First-principles data

Q: What does RPBE//rev-vdW-DF2 give for the reaction RuO4* → RuO3* + O* on Ru(0001) precovered with 7.9 NH per nm² (1.02 nm² cell) (remark: the layer rearranges into a higher form than its reference, and a lower one may exist; an adsorbed state may be short-lived; the top lies below the separated reactants or products)?
A: The barrier height from the adsorbed reactant to the transition state is -0.31 eV.

Q: What does RPBE//rev-vdW-DF2 give for the reaction Si(CH3)(OC(CF3)(CHC(CF3)(O)))* → hfac* + SiCH3* on Cu(111) (hfac: hexafluoroacetylacetonate) (remark: the top lies below the separated reactants or products)?
A: The barrier height from the adsorbed reactant to the transition state is -0.16 eV.

Task: estimate the rev-vdW-DF2 result for the reaction PF2* → PF* + F* on Al-terminated RuAl(100) (remark: this method missed its lab check; further bonds break past the saddle).
Answer: barrier height from the adsorbed reactant to the transition state 0.16 eV

Task: estimate the r2SCAN+rVV10//rev-vdW-DF2 result for cyclo[CH2CHCHCHCHCH]* → C6H6* + H* on Mo(110) (remark: the same calculation in rev-vdW-DF2 missed its lab check).
Answer: barrier height from the adsorbed reactant to the transition state 0.12 eV

Task: estimate the optB88-vdW//rev-vdW-DF2 result for the formation of MoON* and O* from MoO2N* on the Mo/N-terminated β-Mo2N(001) slab (remark: the same calculation in rev-vdW-DF2 missed its lab check).
Answer: barrier height from the adsorbed reactant to the transition state 1.09 eV

Q: What does RPBE//rev-vdW-DF2 give for the reaction SiH3Cl* → SiH2Cl* + H* on Si-terminated TiSi(210) (axes b < c < a)?
A: The barrier height from the adsorbed reactant to the transition state is 0.16 eV and the energy of the activated complex relative to the reactant in the gas phase is -0.36 eV.

Task: estimate the rev-vdW-DF2 result for the reaction cyclo[CH2CH2CH2CH2CH2]* → cyclo[CH2CH2CH2CH2CH]* + H* on Hf/N-terminated HfN(100) (remark: this method missed its lab check; the program warned about an electronic state).
Answer: barrier height from the adsorbed reactant to the transition state 1.26 eV and energy of the activated complex relative to the reactant in the gas phase 0.78 eV

Q: What does r2SCAN+rVV10//rev-vdW-DF2 give for the reaction Ti(N(CH3)2)2(NH)* → Ti(N(CH3)2)2N* + H* on N/Ti-terminated TiN(100) (remark: the same calculation in rev-vdW-DF2 missed its lab check)?
A: The barrier height from the adsorbed reactant to the transition state is 1.16 eV.

Task: estimate the r2SCAN+rVV10//rev-vdW-DF2 result for the surface reaction Ir(cyclo[C(CH2)CHCHCHCH])(cod)(ads) → Ir(cod)(ads) + cyclo[C(CH2)CHCHCHCH](ads) on Ir(211) (cod: 1,5-cyclooctadiene) (remark: the same calculation in rev-vdW-DF2 missed its lab check).
Answer: barrier height from the adsorbed reactant to the transition state 0.42 eV

Q: What does RPBE//rev-vdW-DF2 give for the reaction Al(N(CH3)2)2(Me-amd)* → Al(N(CH3)2)(Me-amd)* + N(CH3)2* on Al/Rh-terminated RhAl(110) (Me-amd: N,N'-dimethylacetamidinate) (remark: the barrier may be far too high, as the path may not begin at the reactant's lowest pose)?
A: The barrier height from the adsorbed reactant to the transition state is 0.89 eV and the energy of the activated complex relative to the reactant in the gas phase is 0.75 eV.

Task: estimate the rev-vdW-DF2 result for the reaction chain-C6* → 2 CCC* on Al/Co-terminated CoAl(110) (chain-C6: a chain of bare carbon atoms) (remark: this method missed its lab check).
Answer: barrier height from the adsorbed reactant to the transition state 1.65 eV

Task: estimate the optB88-vdW//rev-vdW-DF2 result for the reaction CH2CH* → CH2* + CH* on Al-terminated Al3Ti(110) (remark: the same calculation in rev-vdW-DF2 missed its lab check).
Answer: barrier height from the adsorbed reactant to the transition state 0.88 eV

Q: What does r2SCAN+rVV10//rev-vdW-DF2 give for the reaction SiH3CH2CHCH2* → SiH2CH2CHCH2* + H* on Si-terminated IrSi(011) (axes b < a < c) (remark: the same calculation in rev-vdW-DF2 missed its lab check; a pose with a barely broken bond is lower; it probably has a faster way to split)?
A: The barrier height from the adsorbed reactant to the transition state is 0.21 eV.

Q: What does RPBE//rev-vdW-DF2 give for the elementary step Rh(CH2CHCH2)2* + * → Rh(CH2CHCH2)(CH2CHCH)* + H* on Rh(111)?
A: The barrier height from the adsorbed reactant to the transition state is 0.49 eV.

Q: What does RPBE//rev-vdW-DF2 give for the elementary step CH3C(CH)O* + * → CH3CO* + CH* on W(110)?
A: The barrier height from the adsorbed reactant to the transition state is 0.52 eV.

Task: estimate the RPBE//rev-vdW-DF2 result for the surface reaction CoH(ads) → Co(ads) + H(ads) on Si-terminated CoSi2(111).
Answer: barrier height from the adsorbed reactant to the transition state 0.17 eV